First-principles data

W4S5Se3 [P3m1], at 1 GPa / r2SCAN+D3(BJ) / lowest optical phonon at the zone centre (negative if imaginary): 18.92 cm⁻¹
tetragonal intermetallic Ti4Zn [I4/mmm, no. 139], +2.4% biaxial (100) strain at constant perpendicular cell length / HSE06 / lowest optical phonon at the zone centre (negative if imaginary): 142.2 cm⁻¹